First-principles data

Within optB86b-vdW on r2SCAN geometries, a rhodium substitutional on nickel (RhNi) in Ni$_3$Si [Pm$\bar{3}$m] (chemical potentials bounded by the elemental phases or spontaneous vacancy formation, competing compounds not considered) (remark: not checked against measurements) is found to have a solution energy of Rh under Ni-rich conditions, relative to bulk Rh of 0.25 eV and a solution energy of Rh under Si-rich conditions, relative to bulk Rh of -0.36 eV.